Within rev-vdW-DF2, (CH3)2NNH2 adsorbed on Ru(0001) precovered with 1.3 dmbd per nm² (1.59 nm² cell, dmbd: 2,3-dimethylbutadiene) (remark: this method missed its lab check on clean surfaces) is found to have an energy of adsorption (negative = exothermic) of -1.47 eV.

Mo(110) with adsorbed cyclo-C(CH2CH3)CH2CH2CH2CH was studied in RPBE//rev-vdW-DF2 (remark: the same calculation in rev-vdW-DF2 missed its lab check), where its energy of adsorption (negative = exothermic) equals 0.04 eV and its formation energy relative to CH4(g) and H2(g) equals 6.83 eV.

HfCp(NMe2)3 adsorbed on amorphous Si3N4 with 4.3 NH2 and 4.3 NH per nm² (molecular adsorbate, areal density 0.86 nm⁻²) was studied in r2SCAN+rVV10 (remark: not checked against measurements; one small patch, and a learned potential made the glass; the surface is metastable, as it has a lower form), where its adsorption energy, defined as E(adsorbate/surface) − E(surface) − E(free adsorbate) equals -1.02 eV.

Within vdW-DF2, acetic acid adsorbed on TiN(111), with a full layer of NH in the places of the next N (molecular adsorbate, areal density 1.08 nm⁻²) (remark: not checked against measurements; an idealized termination) is found to have an adsorption energy, defined as E(adsorbate/surface) − E(surface) − E(free adsorbate) of -0.39 eV.

GaEt3 adsorbed on fluorinated α-Al2O3(0001), with 15.3 bridging F per nm² (molecular adsorbate, areal density 0.73 nm⁻²) was studied in RPBE-D3//r2SCAN+rVV10 (remark: not checked against measurements), where its adsorption energy, defined as E(adsorbate/surface) − E(surface) − E(free adsorbate) equals -0.59 eV.

the BF3 adsorbate on Rh(111) was studied in rev-vdW-DF2 (remark: this method missed its lab check), where its energy of adsorption (negative = exothermic) equals -0.21 eV and its energy of formation from HF(g), BH3(g) and H2(g) equals -4.36 eV.

Hf(NEtMe)4 adsorbed on α-cristobalite SiO2(101) with 4.9 Si-CH3 per nm² (coverage 0.61 per nm², intact) was studied in r2SCAN+rVV10 (remark: not checked against measurements), where its adsorption energy, defined as E(adsorbate/surface) − E(surface) − E(free adsorbate) equals -0.66 eV.

AlMeCl2 adsorbed on hydroxylated anatase TiO2(001), with 4.7 terminal OH per nm² (molecular adsorbate, areal density 0.78 nm⁻²) was studied in r2SCAN+rVV10 (remark: not checked against measurements; the real surface's reconstruction is left out; counts from the monomer, though the vapour can be largely dimers), where its adsorption energy, defined as E(adsorbate/surface) − E(surface) − E(free adsorbate) equals -1.91 eV.

Within r2SCAN+rVV10, SiH2(NMe2)2 adsorbed on fluorinated monoclinic HfO2(-111), with 18.3 F per nm² (coverage 0.76 per nm², intact) (remark: not checked against measurements; the surface is metastable, as it has a lower form; a bond of the surface opens) is found to have an adsorption energy, defined as E(adsorbate/surface) − E(surface) − E(free adsorbate) of -1.32 eV.

Within r2SCAN+rVV10, PCl3 adsorbed on Si(100)-(2×1), with one Cl on each dimer atom (coverage 0.85 per nm², intact) (remark: not checked against measurements) is found to have an adsorption energy, defined as E(adsorbate/surface) − E(surface) − E(free adsorbate) of -0.30 eV.

Within rev-vdW-DF2, Al(C2H5)I2/Al3Sc(111) with mixed Al/Sc termination (remark: this method missed its lab check; some starts fell apart, so it may be short-lived) is found to have an energy of adsorption (negative = exothermic) of -2.36 eV and a formation energy (reference phases: Al(s), CH4(g), HI(g), H2(g)) of -2.90 eV.

Within optB88-vdW//rev-vdW-DF2, Al(CH3)3 adsorbed on Al-terminated RuAl(100) precovered with 1.9 tmm per nm² (1.07 nm² cell, tmm: trimethylenemethane) (remark: the same calculation in rev-vdW-DF2 missed its lab check on clean surfaces) is found to have an energy of adsorption (negative = exothermic) of -1.53 eV and an adsorption energy penalty vs. the clean surface (positive = weaker binding) of -0.06 eV.